DFT results

Q: What does DFT-PBE give for NaLi3TiSe4 (#215)?
A: The density is 2.837 g/cc, the average nearest-neighbor distance ⟨dNN⟩ is 2.526 Å, the lattice parameter a is 6.202 Å and the mean separation ⟨d⟩ between lithium and its 4 closest neighbors is 2.602 Å.

Task: estimate the DFT-r2SCAN result for a neutral K vacancy (site 2 of 2) in K2WO4 (C2/m) (28-atom cell).
Answer: calculated maximum gap around the Fermi energy 5.221 eV and calculated energy gap between occupied and unoccupied states 0.000 eV